| compound | case | method | remark | isotropic component of the ¹⁷⁷Hf hyperfine tensor [MHz] | dipolar ¹⁷⁷Hf hyperfine coupling constant T (A∥ = a_iso + 2T) [MHz] |
|---|---|---|---|---|---|
| baddeleyite-type hafnia | tungsten–magnesium defect pair (WHf–MgHf), charge -2, spin 1, about C1 symmetry, nucleus: Hf with 7 O at 2.04 to 2.25 Å, 3.42 Å from the atom with the most spin | PBEsol on HSE06 geometries | hardly checked against measurements for such a metal; the isotropic part lacks core polarization | 9.46 | 0.27 |